Calculated properties

## Ta at the coincidence interface of Ir(111) with Ta-terminated WC-type TaN(0001), one solute atom per 1.02 nm², matched at 16:13 surface cells, rotated by 13.9°, TaN strained by 2.7% and 2.7%
DFT (r2SCAN) results
remark: this method missed its lab check; an idealized interface, with no sites tried inside the TaN; the host has moments that may be an artifact; the conductor would break within itself first
Δ(2γ_int) per solute atom in the Rice-Wang model, solute on the Ir fracture surface (negative = embrittling): -0.38 eV
change in the Griffith work of interfacial separation due to the solute (solute on the Ir fracture surface): -0.06 J m-2

## tetragonal BaTiO3 (space group P4mm), Gd on Ba's site
DFT (r2SCAN) results
remark: the perfect host is probably unstable at 0 K
Bader charge of the Gd atom in charge state +1: 2.23 e

## Al(CH3CH(CH2)CH3)3 adsorbed on Al/Cu-terminated η2-CuAl(001) (axes b < c < a)
detailed balance with unit sticking on rev-vdW-DF2 results
remark: this method missed its lab check on binding energies; a pose with a barely broken bond is lower; some starts fell apart, so it may be short-lived
log10 of the rate constant for desorption in s⁻¹ at 200 °C: 3.0
log10 of the rate constant for desorption in s⁻¹ at 300 °C: 5.7
log10 of the rate constant for desorption in s⁻¹ at 400 °C: 7.6

## GaAs (space group F-43m), Be on Ga's site at the perfect screw dislocation, Burgers vector 1/2⟨110⟩, line along ⟨110⟩, core structure: glide set, reconstructed with a double period, one defect per 16.0 Å of line
HSE06 on r2SCAN geometries results
remark: the same calculation in r2SCAN missed its lab check in Si
segregation energy to the dislocation with EF at VBM + 0.17 eV, sign chosen so that positive means attraction: 0.89 eV
segregation energy to the dislocation with EF at VBM + 1.16 eV, sign chosen so that positive means attraction: 0.07 eV